Au migration by the vacancy mechanism in TiSi2 in Cmcm (on Si's site, paired with a vacancy of Si, axes a < c < b) was studied in DFT-r2SCAN (remark: not checked against measurements; activation energies built on it missed their lab check), where its activation energy for migration within the (010) plane equals 1.07 eV, its upper bound on the barrier to 3D long-range migration, Em equals 2.39 eV and its energy of the highest solute–vacancy exchange transition state above the lowest-energy solute–vacancy pair equals 1.07 eV.